First-principles data

Formula, Symmetry, System, Theory, Minimum optical phonon frequency ω_min at the Γ point (imaginary modes negative) [1/cm]
MgTaCu4, F-43m, -, PET-OMAD-S (machine-learned potential), 83.40
Cs2HfF4I2, I4/mmm, -, PET-MAD-S 1.6 (machine-learned potential), -52.95
RhCoZnAl, F-43m, -, MACE-MPA-0 (machine-learned potential), 193.2
WMo5N3, P3m1, -, PET-MAD-S 1.6 (machine-learned potential), 58.04
W8Pt, I4/mmm, -, PBEsol, 58.35
IrCu5, Cmmm, -, SevenNet-0 (machine-learned potential), 115.2
CrRu5, P-62m, -, PET-OMat-S (machine-learned potential), 178.7
Pb2ScBiO6, Fm-3m, -, MACE-MPA-0 (machine-learned potential), -181.7
ordered Si0.5Ge0.375Sn0.125, Pmm2, +1.5% biaxial strain in the (010) plane, GFN1-xTB (tight binding), 46.18
Sc4MnPd2Zn, R-3m, -, PET-OMat-S (machine-learned potential), 76.93
ZrAgPb, I4/mmm, -, MACE-MPA-0 (machine-learned potential), 50.35
BaNiIrSi2, I-4m2, -, PET-OMat-S (machine-learned potential), 93.17